formula, method, q_Bader(ads) [e], adsorption-induced work function change at a coverage of one adsorbate per 1.37 nm² [eV], highest harmonic wavenumber of the adsorbate [cm-1]
Al(CH3CH(CH3)O) adsorbed on Al-terminated γ-TiAl(110), rev-vdW-DF2, -0.20, -0.20, 3018